crystal & symmetry & case & functional & work function [eV] & observed \\
\hline
beta-DyAl$_{3}$ (0001) surface & R$\bar{3}$m, rhombohedral & - & r2SCAN meta-GGA & 4.04 & - \\
cubic Nd$_{3}$Au$_{3}$Bi$_{4}$ (110) surface & I$\bar{4}$3d, cubic & - & r²SCAN+rVV10 & 4.23 & - \\
hexagonal Er$_{3}$CuAu$_{2}$Al$_{3}$ (10$\bar{1}$0) surface & P$\bar{6}$2m, hexagonal & - & r2SCAN meta-GGA & 3.35 & - \\
C15 ScFe$_{2}$ (111) surface & - & - & r2SCAN meta-GGA & 3.14 & - \\
monoclinic Co$_{4}$Rh (010) surface & P2$_{1}$/m, monoclinic & - & r2SCAN meta-GGA & 4.92 & - \\
orthorhombic VCr$_{2}$B$_{4}$ (001) surface & Immm, orthorhombic & non-spin-polarized & r2SCAN meta-GGA & 4.12 & - \\
Ca5Ir3O12 & P-62m & (10-10) surface & r2SCAN meta-GGA & 5.16 & - \\
rhombohedral ScSnO$_{2}$ (01$\bar{1}$2) surface & R$\bar{3}$m, rhombohedral & - & r2SCAN meta-GGA & 3.83 & - \\
CaAl2Ge2 & I4/mmm & (116) surface & r2SCAN meta-GGA & 3.78 & - \\
cubic Zr$_{3}$NbO (110) surface & Pm$\bar{3}$m, cubic & - & r²SCAN+rVV10 & 3.18 & - \\
LaNb2Ge2 & I4/mmm & (105) surface & r2SCAN meta-GGA & 3.27 & - \\
K3PdHg2 & Pnma & (101) surface & r2SCAN meta-GGA & 2.05 & - \\
orthorhombic TaMoB (150) surface & Cmcm, orthorhombic & - & r2SCAN meta-GGA & 4.65 & - \\
La3PtSn & Pnma & (201) surface & r²SCAN+rVV10 & 3.00 & - \\
trigonal Ni$_{2}$SnSe$_{3}$ (0001) surface & P$\bar{3}$m1, trigonal & non-spin-polarized & DFT-LDA & 4.76 & - \\
hexagonal BaAg$_{3}$Zn$_{2}$ (10$\bar{1}$1) surface & P6/mmm, hexagonal & - & r²SCAN+rVV10 & 3.57 & - \\
cubic MgNi$_{27}$Si$_{26}$ (110) surface & Pm$\bar{3}$m, cubic & non-spin-polarized & r2SCAN meta-GGA & 4.76 & - \\
tetragonal CaZn$_{2}$Al$_{2}$ (110) surface & I4/mmm, tetragonal & - & r²SCAN+rVV10 & 3.96 & - \\
L12 ScPd$_{3}$ (221) surface & - & - & r2SCAN meta-GGA & 4.21 & - \\
beta-Ta & P42/mnm & (001) surface & DFT (PBEsol) & 4.07 & Ta (Im-3m): work function 4.15 eV (single crystal, (001) face) \\
orthorhombic CaPdZn (210) surface & Pnma, orthorhombic & - & r2SCAN meta-GGA & 3.20 & - \\
tetragonal lead diselenide (213) surface & I4/mcm, tetragonal & - & DFT (PBEsol) & 4.85 & - \\
hexagonal Er$_{5}$Si$_{3}$ (10$\bar{1}$2) surface & P6$_{3}$/mcm, hexagonal & - & r2SCAN meta-GGA & 3.51 & - \\
YPd8Au2 & C2/m & (010) surface & r2SCAN meta-GGA & 4.64 & - \\